| compound | space group | system | theory | calculated largest eigenvalue gap in the neighborhood of the Fermi level [eV] | calculated E_gap (HOMO-LUMO) [eV] |
|---|---|---|---|---|---|
| Ba3Ti2SnO9 | Cmm2 | neutral native O interstitial, simulation box of 30 atoms | DFT-HSE06 | 4.035 | 4.035 |